Simulation summary

NaOH in P4/nmm, No. 129 by HSE06@PBE => calculated smallest direct gap 5.253 eV